At the LDA on r²SCAN+rVV10 geometries level, a free-standing (001) film of 6 cation layers cut from monoclinic (P21/c) Hf0.5Zr0.5O2 (Hf and Zr in alternate planes, 2×1 cell, bare, doped with 1 La for Hf and 1 F for O per 53 Å² cell, dopants in the middle layers) (remark: not checked against measurements) shows a solution energy (taking up hexagonal La2O3 and HF and giving off monoclinic HfO2 and H2O) of -0.716 eV per La.
At the r²SCAN on r²SCAN+rVV10 geometries level, a free-standing (111) film of 6 cation layers cut from monoclinic (P21/c) ZrO2 (bare, doped with 2 La for Zr and 1 O vacancy per 49 Å² cell, dopants in the second cation layer) (remark: not checked against measurements) shows a solution energy (taking up hexagonal La2O3 and giving off monoclinic ZrO2) of 0.093 eV per La and a change on doping in the vacuum-level step (face near the dopants minus far face) of -0.65 eV.